Q: What does r²SCAN give for gamma′-Cu3Al?
A: The mean E_vac for a set of vacancies is 1.13 eV.

Q: What does r²SCAN give for ScGa [Cmcm, orthorhombic]?
A: The mean E_vac for a set of vacancies is 2.13 eV.

Q: What does r²SCAN give for Y2CuIn8 [P4/mmm, tetragonal]?
A: The mean E_vac for a set of vacancies is 0.44 eV.

Task: estimate the r²SCAN result for ScCo3Al2 [P-3m1, trigonal].
Answer: mean E_vac for a set of vacancies 1.17 eV